Simulation summary

## ZrSe2I2, P at the Se position (PSe) (site 1 of 2) in a sheet, 1 in 12
HSE06 results
EA: 4.80 eV

## In7Sn3 [P63mc, No. 186], Ga at the In position (GaIn) (6-fold site), 1 in 28
HSEsol results
DOS near E_F (about ±0.4 eV): 0.448 states/eV per atom